[r2SCAN with half a core hole] In2O3 in the amorphous state, O atom (of a hydroxyl; neighbours In at 2.23 Å (which has 6 O), In at 2.28 Å (6 O), In at 2.29 Å (6 O); H at 0.986 Å; 0.99 Å from the defect) at interstitial H (charge +1; as a hydroxyl; nearest metals In at 2.9 Å, In at 2.9 Å, In at 2.9 Å, In at 3.1 Å and In at 3.1 Å), broadened by 1 eV, energy scale aligned to the experimental peak of ZnO (remark: such values missed their lab check; a learned potential made the glass): oxygen K-edge photoabsorption onset (defined by σ reaching 0.25 Mb) = 533.55 eV, O K-edge XAS intensity-weighted average energy (IWAE, 528–548 eV) = 539.64 eV, X-ray absorption peak energy Ep (O K edge, 1st of 2 peaks) = 535.5 eV, O K-edge photoabsorption peak location (no. 2 of 2) = 540.9 eV
[LAK with a full core hole on r2SCAN geometries] non-crystalline In–Ga–Zn oxide with [In]:[Ga]:[Zn] = 2:1:2, O atom (neighbours Zn at 1.98 Å (which has 4 O), Zn at 2.03 Å (4 O), In at 2.18 Å (6 O), In at 2.23 Å (6 O)), non-defective cell, melt-quench realization 2, spectrum broadened by 1 eV, photon energies calibrated using the experimental ZnO peak (remark: such values missed their lab check; a learned potential made the glass): oxygen K-edge photoabsorption onset (defined by σ reaching 0.25 Mb) = 531.78 eV, O K-edge XAS intensity-weighted average energy (IWAE, 528–548 eV) = 538.34 eV, X-ray absorption peak energy Ep (O K edge, 1st of 2 peaks) = 533.9 eV, O K-edge photoabsorption peak location (no. 2 of 2) = 537.1 eV
[r2SCAN with half a core hole] non-crystalline In–Ga–Zn oxide with [In]:[Ga]:[Zn] = 1:1:2, O atom (neighbours Zn at 1.89 Å (which has 4 O), Zn at 1.93 Å (4 O), Zn at 2.04 Å (4 O), Zn at 2.40 Å (5 O)), non-defective cell, melt-quench realization 2, spectrum broadened by 1 eV, photon energies calibrated using the experimental ZnO peak (remark: such values missed their lab check; a learned potential made the glass): oxygen K-edge photoabsorption onset (defined by σ reaching 0.25 Mb) = 531.90 eV, O K-edge XAS intensity-weighted average energy (IWAE, 528–548 eV) = 538.64 eV, X-ray absorption peak energy Ep (O K edge, 1st of 2 peaks) = 535.4 eV, O K-edge photoabsorption peak location (no. 2 of 2) = 541.2 eV
[LAK with a full core hole on r2SCAN geometries] amorphous oxide of In and Zn in the atomic ratio 1:3, O atom (neighbours In at 2.13 Å (which has 6 O), In at 2.15 Å (6 O), In at 2.16 Å (6 O), Zn at 2.28 Å (3 O); 3.62 Å from the defect) at an O vacancy (charge 0; the missing O was bonded to 1 In and 3 Zn; nearest metals Zn at 1.7 Å, Zn at 1.9 Å, In at 2.2 Å, Zn at 2.4 Å and Zn at 3.1 Å), broadened by 1 eV, energy scale aligned to the experimental peak of ZnO (remark: such values missed their lab check; a learned potential made the glass; it may ionize in a larger cell): oxygen K-edge photoabsorption onset (defined by σ reaching 0.25 Mb) = 531.53 eV, O K-edge XAS intensity-weighted average energy (IWAE, 528–548 eV) = 538.17 eV, X-ray absorption peak energy Ep (O K edge, 1st of 3 peaks) = 534.0 eV, O K-edge photoabsorption peak location (no. 2 of 3) = 538.1 eV, energy of the 3rd of 3 absorption maxima at the oxygen K edge = 545.2 eV
[r2SCAN with half a core hole] non-crystalline In–Ga–Zn oxide with [In]:[Ga]:[Zn] = 3:1:2, O atom (of a hydroxyl; neighbours In at 2.13 Å (which has 5 O), In at 2.16 Å (6 O); H at 0.973 Å; 0.97 Å from the defect) at interstitial H (charge +1; as a hydroxyl; nearest metals In at 2.6 Å, In at 2.7 Å, Ga at 2.9 Å, In at 3.0 Å and Ga at 3.1 Å), broadened by 1 eV, energy scale aligned to the experimental peak of ZnO (remark: such values missed their lab check; a learned potential made the glass): oxygen K-edge photoabsorption onset (defined by σ reaching 0.25 Mb) = 533.85 eV, O K-edge XAS intensity-weighted average energy (IWAE, 528–548 eV) = 539.77 eV, X-ray absorption peak energy Ep (O K edge, 1st of 2 peaks) = 538.9 eV, O K-edge photoabsorption peak location (no. 2 of 2) = 546.2 eV
[r2SCAN with half a core hole] amorphous InGaZnO4 of low density (5.53 g/cm³), O atom (neighbours Ga at 1.87 Å (which has 4 O), Zn at 1.88 Å (4 O), Ga at 2.07 Å (5 O), Zn at 2.20 Å (4 O)), defect-free, quenched sample 2, 1 eV broadening, energy scale calibrated to ZnO's measured peak (remark: such values missed their lab check; a learned potential made the glass): oxygen K-edge photoabsorption onset (defined by σ reaching 0.25 Mb) = 532.45 eV, O K-edge XAS intensity-weighted average energy (IWAE, 528–548 eV) = 539.07 eV, X-ray absorption peak energy Ep (O K edge, 1st of 2 peaks) = 536.1 eV, O K-edge photoabsorption peak location (no. 2 of 2) = 540.8 eV
[LAK with a full core hole on r2SCAN geometries] amorphous In-Zn oxide (In:Zn = 1:1), O atom (neighbours Zn at 1.94 Å (which has 4 O), Zn at 1.97 Å (4 O), In at 2.13 Å (6 O); 2.43 Å from the defect) at an O vacancy (charge +2; the missing O was bonded to 4 In; nearest metals In at 2.1 Å, In at 2.3 Å, In at 2.3 Å, In at 2.6 Å and Zn at 3.0 Å), 1 eV broadening, energy scale calibrated to ZnO's measured peak (remark: such values missed their lab check; a learned potential made the glass): oxygen K-edge photoabsorption onset (defined by σ reaching 0.25 Mb) = 531.06 eV, O K-edge XAS intensity-weighted average energy (IWAE, 528–548 eV) = 538.14 eV, X-ray absorption peak energy Ep (O K edge, 1st of 4 peaks) = 533.3 eV, O K-edge photoabsorption peak location (no. 2 of 4) = 535.3 eV, energy of the 3rd of 4 absorption maxima at the oxygen K edge = 537.7 eV, energy of the 4th of 4 peaks in the oxygen K-edge X-ray absorption spectrum = 543.1 eV
[LAK with a full core hole on r2SCAN geometries] non-crystalline In–Ga–Zn oxide with [In]:[Ga]:[Zn] = 5:1:6, O atom (neighbours Zn at 1.91 Å (which has 4 O), Zn at 1.95 Å (4 O), Zn at 1.96 Å (5 O), Zn at 2.34 Å (5 O)), non-defective cell, melt-quench realization 1, spectrum broadened by 1 eV, photon energies calibrated using the experimental ZnO peak (remark: such values missed their lab check; a learned potential made the glass): oxygen K-edge photoabsorption onset (defined by σ reaching 0.25 Mb) = 531.56 eV, O K-edge XAS intensity-weighted average energy (IWAE, 528–548 eV) = 538.51 eV, X-ray absorption peak energy Ep (O K edge, 1st of 2 peaks) = 534.3 eV, O K-edge photoabsorption peak location (no. 2 of 2) = 544.0 eV
[LAK with a full core hole on r2SCAN geometries] non-crystalline In–Ga–Zn oxide with [In]:[Ga]:[Zn] = 1:1:4, O atom (neighbours Ga at 1.92 Å (which has 4 O), Ga at 1.98 Å (4 O), Zn at 2.06 Å (4 O), Zn at 2.09 Å (4 O); 1.46 Å from the defect) at an O vacancy (charge +2; the missing O was bonded to 1 In, 1 Ga and 2 Zn; nearest metals Zn at 1.7 Å, Zn at 2.1 Å, Ga at 2.3 Å, In at 2.7 Å and Zn at 3.1 Å), broadened by 1 eV, energy scale aligned to the experimental peak of ZnO (remark: such values missed their lab check; a learned potential made the glass): oxygen K-edge photoabsorption onset (defined by σ reaching 0.25 Mb) = 533.03 eV, O K-edge XAS intensity-weighted average energy (IWAE, 528–548 eV) = 538.18 eV, photon energy hν of the single maximum in the O K-edge photoabsorption cross-section = 534.9 eV
[LAK with a full core hole on r2SCAN geometries] amorphous In-Ga-Zn oxide (In:Ga:Zn = 1:2:1), O atom (neighbours Ga at 1.85 Å (which has 4 O), Ga at 1.87 Å (4 O), Zn at 1.99 Å (3 O); 2.55 Å from the defect) at an O vacancy (charge 0; the missing O was bonded to 1 In, 2 Ga and 1 Zn; nearest metals In at 1.4 Å, Ga at 1.8 Å, Zn at 2.5 Å, Ga at 2.5 Å and Ga at 3.5 Å), 1 eV broadening, energy scale calibrated to ZnO's measured peak (remark: such values missed their lab check; a learned potential made the glass): oxygen K-edge photoabsorption onset (defined by σ reaching 0.25 Mb) = 532.62 eV, O K-edge XAS intensity-weighted average energy (IWAE, 528–548 eV) = 538.50 eV, X-ray absorption peak energy Ep (O K edge, 1st of 2 peaks) = 535.7 eV, O K-edge photoabsorption peak location (no. 2 of 2) = 542.6 eV
[r2SCAN with half a core hole] non-crystalline In–Ga–Zn oxide with [In]:[Ga]:[Zn] = 3:1:1, O atom (neighbours In at 2.07 Å (which has 5 O), In at 2.11 Å (5 O), In at 2.12 Å (5 O)), non-defective cell, melt-quench realization 2, spectrum broadened by 1 eV, photon energies calibrated using the experimental ZnO peak (remark: such values missed their lab check; a learned potential made the glass): oxygen K-edge photoabsorption onset (defined by σ reaching 0.25 Mb) = 531.07 eV, O K-edge XAS intensity-weighted average energy (IWAE, 528–548 eV) = 538.45 eV, X-ray absorption peak energy Ep (O K edge, 1st of 3 peaks) = 533.2 eV, O K-edge photoabsorption peak location (no. 2 of 3) = 536.2 eV, energy of the 3rd of 3 absorption maxima at the oxygen K edge = 540.5 eV
[r2SCAN with a full core hole] amorphous In-Ga-Zn oxide (In:Ga:Zn = 4:1:1), O atom (of a hydroxyl; neighbours Ga at 1.96 Å (which has 4 O), In at 2.28 Å (5 O), In at 2.35 Å (5 O); H at 0.972 Å; 0.97 Å from the defect) at interstitial H (charge +1; as a hydroxyl; nearest metals Ga at 2.4 Å, In at 2.7 Å, In at 2.7 Å, Ga at 2.9 Å and Ga at 3.1 Å), 1 eV broadening, energy scale calibrated to ZnO's measured peak (remark: such values missed their lab check; a learned potential made the glass): oxygen K-edge photoabsorption onset (defined by σ reaching 0.25 Mb) = 534.05 eV, O K-edge XAS intensity-weighted average energy (IWAE, 528–548 eV) = 539.25 eV, X-ray absorption peak energy Ep (O K edge, 1st of 2 peaks) = 535.9 eV, O K-edge photoabsorption peak location (no. 2 of 2) = 539.4 eV
[r2SCAN with half a core hole] non-crystalline In–Ga–Zn oxide with [In]:[Ga]:[Zn] = 1:3:6, O atom (of a hydroxyl; neighbours Ga at 2.01 Å (which has 4 O), Zn at 2.07 Å (4 O), In at 2.27 Å (5 O); H at 1.013 Å; 1.01 Å from the defect) at interstitial H (charge +1; as a hydroxyl; nearest metals Ga at 2.4 Å, In at 2.6 Å, In at 2.6 Å, Zn at 2.7 Å and Zn at 2.9 Å), broadened by 1 eV, energy scale aligned to the experimental peak of ZnO (remark: such values missed their lab check; a learned potential made the glass): oxygen K-edge photoabsorption onset (defined by σ reaching 0.25 Mb) = 533.32 eV, O K-edge XAS intensity-weighted average energy (IWAE, 528–548 eV) = 540.30 eV, X-ray absorption peak energy Ep (O K edge, 1st of 2 peaks) = 537.2 eV, O K-edge photoabsorption peak location (no. 2 of 2) = 540.7 eV
[r2SCAN with a full core hole] non-crystalline In–Ga–Zn oxide with [In]:[Ga]:[Zn] = 4:2:3, O atom (of a hydroxyl; neighbours In at 2.23 Å (which has 5 O), In at 2.26 Å (6 O), In at 2.31 Å (5 O); H at 0.995 Å; 1.0 Å from the defect) at interstitial H (charge +1; as a hydroxyl; nearest metals In at 2.6 Å, In at 2.6 Å, In at 2.7 Å, Ga at 2.8 Å and In at 3.0 Å), broadened by 1 eV, energy scale aligned to the experimental peak of ZnO (remark: such values missed their lab check; a learned potential made the glass): oxygen K-edge photoabsorption onset (defined by σ reaching 0.25 Mb) = 533.09 eV, O K-edge XAS intensity-weighted average energy (IWAE, 528–548 eV) = 539.30 eV, X-ray absorption peak energy Ep (O K edge, 1st of 3 peaks) = 534.3 eV, O K-edge photoabsorption peak location (no. 2 of 3) = 537.5 eV, energy of the 3rd of 3 absorption maxima at the oxygen K edge = 545.3 eV
[LAK with a full core hole on r2SCAN geometries] amorphous In-Ga-Zn oxide (In:Ga:Zn = 5:1:3), O atom (neighbours In at 2.11 Å (which has 5 O), In at 2.15 Å (6 O), In at 2.31 Å (6 O)), defect-free, quenched sample 1, 1 eV broadening, energy scale calibrated to ZnO's measured peak (remark: such values missed their lab check; a learned potential made the glass): oxygen K-edge photoabsorption onset (defined by σ reaching 0.25 Mb) = 531.28 eV, O K-edge XAS intensity-weighted average energy (IWAE, 528–548 eV) = 537.92 eV, X-ray absorption peak energy Ep (O K edge, 1st of 2 peaks) = 532.9 eV, O K-edge photoabsorption peak location (no. 2 of 2) = 536.0 eV
[r2SCAN with a full core hole] non-crystalline In–Ga–Zn oxide with [In]:[Ga]:[Zn] = 10:1:1, O atom (neighbours In at 2.10 Å (which has 6 O), Ga at 2.11 Å (5 O), In at 2.16 Å (6 O), In at 2.17 Å (6 O)), non-defective cell, melt-quench realization 2, spectrum broadened by 1 eV, photon energies calibrated using the experimental ZnO peak (remark: such values missed their lab check; a learned potential made the glass): oxygen K-edge photoabsorption onset (defined by σ reaching 0.25 Mb) = 531.92 eV, O K-edge XAS intensity-weighted average energy (IWAE, 528–548 eV) = 538.42 eV, X-ray absorption peak energy Ep (O K edge, 1st of 3 peaks) = 534.3 eV, O K-edge photoabsorption peak location (no. 2 of 3) = 539.1 eV, energy of the 3rd of 3 absorption maxima at the oxygen K edge = 544.5 eV